First-principles data

1. α-SiO2 (quartz) (10-10) with 7.6 vicinal Si–OH per nm², etch step (*O)3Si(OH) + HF(g) + NH3(g) → (*O)3SiF + H2O(g) + NH3(g) (HF replacing OH, with NH3 as the proton's relay), simulation box with 1.31 nm² in-plane area: RPBE//r2SCAN+rVV10 (remark: not checked against measurements; a proton is already shared or passed in the adsorbed state) co-adsorption energy of both molecules before reaction (negative if bound) -0.97 eV
2. the reaction Hf(CH3OH)(MeCp)2(NH2)* → Hf(MeCp)2(NH2)* + CH3OH* on Hf/N-terminated HfN(100): r2SCAN+rVV10//rev-vdW-DF2 (remark: the same calculation in rev-vdW-DF2 missed its lab check) activation barrier from the adsorbed reactant 0.57 eV
3. CuBr(110) slab, reaction Cu* + Br* + Hacac(g) → Cu vacancy + Cu(acac)(g) + HBr(g) at a top Cu atom (originally bonded to 3 Br), periodic surface cell, 1.78 nm² in area: ωB97M-V//r2SCAN+rVV10 (remark: r2SCAN+rVV10 missed its lab check on which materials etch; the whole slab distorted, so it may not be the real surface) overall reaction energy per atom removed 3.35 eV
4. bare Ti(0001), ordered monolayer of the carboxylic acid C11H5F17O2 (R-COOH → RCOO* + ½ H2, R = 1H,1H,2H,2H-perfluorodecyl), 2.69 molecules per nm², 1 per cell: r2SCAN+rVV10 on rev-vdW-DF2 geometries (remark: this kind of calculation missed its lab check; r2SCAN+rVV10's magnetism here may be an artefact; such changes were mostly too negative; a carboxylate has bent over, and binds through its carbon too; without spin, though the layer may be magnetic) change in work function on coating -1.09 eV